First-principles data

We ran rev-vdW-DF2 on an ordered monolayer of the thiol C11H24OS (R-SH → RS* + ½ H2, R = 11-hydroxyundecyl) on Ni(111) (clean surface) (Γ = 4.81 molecules nm⁻², 1/cell) (remark: not checked against measurements; uncertain by about 0.2 μB) and found that its FM slab spin moment difference, coated minus uncoated is -0.5 μB per molecule.

We ran rev-vdW-DF2 on an ordered monolayer of the phosphonic acid C10H6F17O3P (R-PO(OH)2 → RPO3* + H2, R = 1H,1H,2H,2H-perfluorodecyl) on Co(0001) (clean surface) (Γ = 3.17 molecules nm⁻², 1/cell) (remark: not checked against measurements; uncertain by about 0.2 μB) and found that its FM slab spin moment difference, coated minus uncoated is 0.3 μB per molecule.